Simulation summary

gaseous Sn(NHMe)4, name: tetrakis(methylamido)tin; binary-encounter-Bethe (BEB) theory on Hartree-Fock orbitals with an ωB97M-V threshold (remark: this method missed its lab check); peak electron-impact TICS: 24.6 Å²
a-InGaZnO (In:Ga:Zn = 3:1:1), In atom (bonded to 5 O; to 6 O without the defect; 2.01 Å from the defect) at an O vacancy (charge 0; the missing O was bonded to 3 In; nearest metals In at 1.7 Å, In at 1.9 Å, In at 2.0 Å, In at 3.6 Å and Zn at 3.7 Å); r2SCAN (remark: such values missed their lab check, which had only other elements; a learned potential made the glass); C_Q (e²qQ/h) of ¹¹⁵In: 182 MHz; EFG tensor asymmetry: 0.50
(10-14) surface of CoCl2 with one extra CoCl2 unit, reaction Co(N2H4)* + N2H4(g) → Co(N2H4)2* at the added Co atom (originally bonded to 4 Cl), surface unit cell of 1.49 nm²; r2SCAN+rVV10 (remark: not checked against measurements); energy change on ligand uptake: -1.60 eV
bare Ta(100), recoil ejection of Ta from the surface, kick along the outward normal to the Ta atom, which has 9 Ta-Ta bonds to the surface and is outermost, 0.87 nm² cell at 0 K; r2SCAN molecular dynamics (remark: not checked against measurements); outward E_kin of Ta after escape (estimate for 9.841 eV recoil): 0.44 eV; outward E_kin of Ta after escape (estimate for 12.82 eV recoil): 3.48 eV
surface reaction Si2H6* → SiH3SiH2* + H* on nickel-terminated δ-Ni2Si(100) (axes b < a < c) precovered with 5.7 chlorine atoms/nm², 1.05 nm² surface supercell; r2SCAN+rVV10//rev-vdW-DF2 (remark: the same calculation in rev-vdW-DF2 missed its lab check on clean surfaces' barriers; the layer rearranges into a higher form than its reference, and a lower one may exist; it may split as it lands; the barrier may be too high, as the path starts above the reactants' lowest state; the saddle has no imaginary mode on a rigid slab); activation energy from the adsorbed reactant: 0.34 eV
amorphous In-Ga-O with In:Ga = 3:1, O atom (bonded to 3 In and 1 Ga; 2.90 Å from the defect) at an O vacancy holding one H (charge +1; as H on metal; the missing O was bonded to 2 In and 2 Ga; nearest metals Ga at 1.9 Å, In at 2.3 Å, Ga at 2.4 Å, In at 2.5 Å and Ga at 3.4 Å); HSE06 on r2SCAN geometries (remark: such values missed their lab check; a learned potential made the glass; the structure isn't a minimum in HSE06; includes a lasting rearrangement of the glass); ¹⁷O quadrupolar coupling constant C_Q: 3.22 MHz
baddeleyite-type hafnium oxide, W–Si defect pair (W_Hf–Si_Hf), charge -2, spin 1, about C1 symmetry, nucleus: O with 3 Hf at 2.04 to 2.15 Å, 2.76 Å from the atom with the most spin; PBEsol on HSE06 geometries (remark: may be spin-contaminated); isotropic ¹⁷O HFCC: -19.6 MHz; anisotropic ¹⁷O hyperfine coupling constant b (A∥ = a + 2b): -2.51 MHz; ¹⁷O NQCC: 1.55 MHz; Voronoi spin population of the atom: 0.059 electrons
InAlP2 (P-4m2) with Ge on 6.25% of the P sites (1.4×10²¹ cm⁻³), ordered alloy, periodic array of neutral dopants, at the undoped r2SCAN lattice, no spin-orbit coupling; r2SCAN (remark: the same calculation in HSE06 missed its lab check); calculated ΔEg (undoped host, same hole density, jellium background): 0.054 eV; m*_opt (undoped host + jellium, same hole concentration): 0.702 m0; unscreened plasma energy Ep of the host crystal with the same hole density compensated by jellium instead of dopant ions: 1.63 eV